1. glassy InGaZnO4, Zn atom (bonded to 4 O; 3.07 Å from the defect) at an O vacancy holding two H (charge 0; as two H on metals; the missing O was bonded to 2 Ga and 1 Zn; nearest metals Ga at 1.7 Å, Ga at 1.9 Å, Zn at 2.0 Å, Zn at 3.8 Å and In at 3.9 Å): LAK on r2SCAN geometries (remark: such values missed their lab check; a learned potential made the glass; the sign means little, as η is near 1) quadrupole coupling C_Q of ⁶⁷Zn -25.0 MHz